Computed values

formula  case  method  remark  result
wurtzite AlN with Mg on 8.33% of the cation sites and Zr on 8.33% of the cation sites  (0001) film at 0% biaxial strain, one quasi-random Al40Mg4Zr4N48 cell  LDA  not checked against measurements  longitudinal wave velocity along the c axis at constant electric displacement 9.63 km s⁻¹
fourth transition state in the aqueous cleavage of the Si-N bond of SiF3-NH2 (a cluster model of silicon nitride) by acid hydrolysis with H3O⁺  3 further explicit waters, etchant at 1 mol/L, associative path; at this point: Si-N breaks and 3 H transfers  B3LYP-D4/C-PCM  -  Si–N distance to the leaving group 2.877 Å; magnitude of the imaginary wavenumber 188 1/cm
gaseous Fe(CO)4(OH2)  -  ωB97M-V//PBE0-D3(BJ)  -  spin multiplicity 2S+1 of the electronic ground state 1
N(CH3)2 adsorbed on Al/Sc-terminated Al3Sc(111)  -  rev-vdW-DF2  -  shortest N–Al bond length between adsorbate and surface 2.00 Å; shortest N–Sc bond length between adsorbate and surface 2.31 Å; length of the longest C-H bond within the adsorbed species 1.11 Å; intra-adsorbate C–N bond length 1.48 Å